First-principles data

| Crystal | Symmetry | Case | Method | Remark | Result |
|---|---|---|---|---|---|
| Hf1 In1 Mn1 S3 | Cmcm, No. 63 | v<sub>Mn</sub><sup>×</sup>, 36 atoms/cell | hybrid DFT (HSE06) | not the ground state | density of states N(E) averaged over approximately E<sub>F</sub> ± 0.4 eV 0.157 states/eV per atom; DOS spin polarization near E<sub>F</sub> -87.07 %; net spin magnetization integrated over the cell 21 μB; highest spin moment of any atom 4.155 μB |
| As1 P2 Ta3 | P-6m2, No. 187 | S<sub>P</sub>, 1-in-8 replacement | hybrid DFT (HSE06) | - | density of states N(E) averaged over approximately E<sub>F</sub> ± 0.4 eV 0.144 states/eV per atom |